Calculated properties

PBEsol predicts that CsCl-type ScCd (r2SCAN structure) has an average Fermi velocity of 4.00 ×10⁵ m/s. HSE06 gives fluorite-type CoSi2 in Fm-3m (r2SCAN structure) an average Fermi velocity of 9.97 ×10⁵ m/s.